First-principles data

According to one-shot HSE06 on r2SCAN+rVV10 orbitals and geometries, a slab model of the orthorhombic Pbcn HfO2 (011) surface (free-standing, 3 cation layers) (indexed on a 4.9 × 5.7 × 5.2 Å cell, bare) (remark: not checked against measurements) has an energy of the crystal that it was cut from relative to the bulk monoclinic (P21/c) phase of 65.4 meV per cation.
According to HSE06 on r2SCAN+rVV10 geometries, a free-standing (101) film of 8 cation layers cut from polar orthorhombic (Pca21) Hf0.5Zr0.5O2 (polar axis c, Hf and Zr in alternate planes, bare) (remark: not checked against measurements) has an energy of the crystal that it was cut from relative to the bulk monoclinic (P21/c) phase of 66.5 meV per cation and a vacuum level at the polarization's positive face minus that at its negative face of -2.26 eV.